Calculated properties

Ti<sub>2</sub>PbSrO<sub>6</sub> in P4mm, No. 99 (ordered P4mm structure with 67% unlike-atom pairs) was studied in PBE (remark: doubtful: it includes the strain energy of another functional's geometry), where its energy relative to the I4mm order equals 0.737 meV/atom. In<sub>2</sub>Sc<sub>2</sub>YN<sub>5</sub> in I4/mmm, No. 139 was studied in PBEsol (remark: doubtful: it includes the strain energy of another functional's geometry), where its energy relative to the I4mm order equals -10.39 meV/atom. Within r²SCAN, YVAl6 in Cmcm (Amm2 order with 100% unlike pairs) (remark: doubtful: it includes the strain energy of another functional's geometry) is found to have an energy relative to the I4mm order of 64.89 meV/atom. Within PET-OMat-S (machine-learned potential), CoYSrO<sub>4</sub> in Cmcm, No. 63 (ordered Amm2 structure with 78% unlike-atom pairs) is found to have an energy relative to the I4mm order of 34.87 meV/atom.